{"formula": "Hf₂Zr₆AsP₇", "sg": "P4/mmm", "case": "long dopant–dopant distance", "xc": "optB88-vdW", "remark": "doubtful: it includes the strain energy of another functional's geometry", "pair interaction energy (negative = attractive) [eV]": 0.077}
{"formula": "RuNi4Pd", "sg": "P4/mmm", "xc": "DFT (PBEsol)", "cell length a [Å]": 2.580, "lattice parameter c [Å]": 10.48, "calculated density [g/cm^3]": 10.53, "⟨dNN⟩ [Å]": 2.484, "average distance from Ni to its 12 nearest neighbors [Å]": 2.531}